{"formula": "4H-SiC", "sg": "P63mc", "case": "Mg on Si's site next to P on C's site, on the quasi-cubic site of C and the quasi-cubic site of Si, net spin 1 μB at charge 0 and 0 μB at charge -1", "xc": "HISS", "remark": "such values missed their lab check", "Franck–Condon shift dFC in charge state 0, from the geometry of charge state -1 [eV]": 0.46, "Huang–Rhys factor S for relaxation in charge state 0 from the geometry of charge state -1": 7.1, "1D effective phonon energy ħΩ, charge 0, 0/-1 CCD [meV]": 59, "Franck–Condon shift dFC in charge state -1, from the geometry of charge state 0 [eV]": 0.50, "Huang–Rhys factor S for relaxation in charge state -1 from the geometry of charge state 0": 7.2, "1D effective phonon energy ħΩ, charge -1, 0/-1 CCD [meV]": 63}